Simulation summary

crystal  space group  case  functional  remark  result
ordered Hf$_{0.5}$Ti$_{0.5}$N  P6$_{3}$/mmc  -  mBEEF  doubtful: it includes the strain energy of another functional's geometry  ΔE$_{f}$ -1.8 eV per atom
HfAg$_{3}$  P4/nmm  -  DFT (PBEsol)  -  lowest optical phonon frequency at Γ (imaginary shown as negative) 55.46 cm-1
Ag$_{7}$Al  P$\bar{1}$  point defect H$_{\mathrm{i}}^{×}$, 24 atoms/cell  hybrid DFT (HSE06)  -  mean density of states in a window of roughly ±0.4 eV centred on E$_{F}$ 0.221 states/eV per atom
Fe$_{3}$RuP$_{4}$  C2  -  PBEsol+DMFT  -  largest lasting magnetic moment of any d shell in the paramagnetic regime 0.278 μB; maximum instantaneous local moment of a d shell 1.701 μB; m*/m$_{band}$ 1.368
Cs2GeSe3  C2/m  neutral Se vacancy (site 1 of 3), 36-atom cell  hybrid DFT (HSE06)  -  calculated widest gap in the density of states around E$_{F}$ 2.237 eV; calculated ε(lowest unoccupied) − ε(highest occupied) 2.237 eV
Ti$_{4}$Co$_{3}$Pd  R$\bar{3}$m  -  DFT (PBEsol)  -  volume per atom 13 Å^3/atom
SbSe  C2/m  free-standing 2D crystal, layer number N = 1  HSE06+D3(BJ)  doubtful: it includes the strain energy of another functional's geometry  ΔE$_{f}$ 0.0 eV per atom
(100)-oriented Sc$_{4}$GeO$_{8}$ surface  C2/m  film 10.1 angstroms in thickness  vdW-DF3-opt2  -  valence band maximum below the vacuum level 8.4 eV
Ti8C2N3  C2/m  -  DFT (PBEsol)  -  mean density of states in a window of roughly ±0.4 eV centred on E$_{F}$ 0.503 states/eV per atom
In6N2P3As  Cm  Si substituting for As, 1 in 4  HISS  -  maximum local spin moment 0.233 μB
Cd$_{3}$Mg$_{3}$Se$_{5}$Te  Cm  -  PET-MAD-S 1.6+D3(BJ) (machine-learned potential)  -  ΔE$_{f}$ -1.0 eV per atom
SrPb2Te3  P-3m1  -  DFT (r2SCAN)  -  volume per atom 36 Å^3/atom
Ni3Cu4  C2/m  (100) surface, 16.1 Å film  MEAM (force field)  -  surface energy per unit area 1.7 J/m^2
InNbO$_{4}$  P2/c  point defect Ag$_{\mathrm{In}}$, Ag doping level: 25%  vdW-DF  -  maximum local spin moment 0.696 μB
Sc$_{5}$ZrRh$_{6}$  C2/m  point defect Pd$_{\mathrm{Rh}}$ (next to 6 Sc and 2 Zr), 1-in-18 replacement  DFT (r2SCAN)  -  cell parameter a 4.589 Å; unit cell dimension b 13.75 Å; length of lattice vector c 6.413 Å; mean distance between the dopant and its 8 nearest neighbours 2.826 Å; relative variation of the volume per atom 0.407 %
Al7P4Sb2As  P1  -  hybrid DFT (HSE06)  -  calculated E$_{gap}$ 1.9 eV
(010)-oriented GaAlAsSb surface  Cm  film 5.3 angstroms in thickness  DFT (PBEsol)  -  calculated E$_{gap}$ 0.0 eV
(101)-oriented Sr$_{2}$BiF$_{2}$ surface  I4/mmm  film 3.9 angstroms in thickness  SOGGA  -  electron work function 2.9 eV
γ-Fe  -  point defect Cd$_{\mathrm{Fe}}$, 1-in-27 replacement  DFT (r2SCAN)  -  cell parameter a 3.677 Å; mean distance between the dopant and its 12 nearest neighbours 2.630 Å; relative variation of the volume per atom 1.972 %
TiNbSi$_{4}$  C2/m  -  DFT (r2SCAN)  -  volume per atom 15 Å^3/atom
La$_{2}$Pt$_{3}$AgGe$_{4}$  P$\bar{4}$m2  point defect Ge$_{\mathrm{Pt}}^{×}$ (5-fold site), vs. pure elements, 30 atoms/cell  OFR2  doubtful: it includes the strain energy of another functional's geometry  E$_{f}$ 1.6 eV
ZrSi$_{3}$O$_{8}$  Cmmm  point defect V$_{\mathrm{Si}}^{×}$ (site 2 of 2), 24 atoms/cell  DFT (PBEsol)  doubtful: the moment doesn't fit the electron count, so bands are partly filled on this k-mesh  net magnetic moment of the simulation cell (spin only) 2.304 μB; maximum local spin moment 0.586 μB
MgZn$_{7}$S$_{7}$Te  P1  point defect Sb$_{\mathrm{Zn}}$ (site 3 of 7), 1-in-14 replacement  hybrid DFT (HSE06)  doubtful: it includes the strain energy of another functional's geometry  energy of substitution 3.6 eV
MnRh$_{6}$CdIn$_{4}$  Cmmm  -  PET-OMat-S (machine-learned potential)  -  arithmetic mean of the Voigt and Reuss shear moduli 60.67 GPa; isotropic Young's modulus in the Voigt–Reuss–Hill (VRH) scheme 159.9 GPa; maximum phonon frequency at Γ (simulation cell) 203.7 cm-1; mixing energy relative to MnRh$_{6}$In$_{5}$ and MnRh$_{6}$Cd$_{5}$ in the Cmmm structure -17.41 meV atom⁻¹; VRH Poisson's ratio 0.318; aggregate compressional wave velocity V$_{P}$ 4.661 km s⁻¹